{"formula": "(100) B2 OsAl surface", "xc": "GGA-PBEsol", "surface formation energy [J m-2]": 2.99}
{"formula": "(110) Ca3Al2Sn2SiO12 surface", "sg": "I41/acd, #142", "xc": "r2SCAN meta-GGA", "surface formation energy [J m-2]": 2.18}